Simulation summary

RP Sr5Ti4O13, (001) film at 0% biaxial strain, space group Ccc2, the ideal Ruddlesden-Popper cell's axes a ≤ b by GGA-PBEsol (remark: not checked against measurements; functionals disagree on whether it's polar) => polar displacement parallel to a averaged over titanium sites 0.013 angstrom, average polar displacement of Ti along b 0.013 angstrom, c component of the average Ti polar displacement 0.000 angstrom